DFT results

| Compound | Symmetry | Functional | Remark | Energy of mixing from CaF2 and MgF2 in the Fm-3m structure [meV/atom] |
|---|---|---|---|---|
| CaMg3F8 | Pm-3m | r2SCAN | doubtful: it includes the strain energy of another functional's geometry | 41.33 |
| Ca3MgF8 | Pm-3m | AM05 | doubtful: the cell and its end members may not have kept one structure | 28.87 |
| CaMgF4 | P4/mmm | PBE | doubtful: the cell and its end members may not have kept one structure | 45.91 |